Computed values

Br1 Fr2 N2 (C2/m) by r2SCAN+rVV10 -> formation energy relative to the convex hull 14 meV per atom
Ac1 I6 K1 Na2 (R3) by r2SCAN+rVV10 -> formation energy relative to the convex hull 59 meV per atom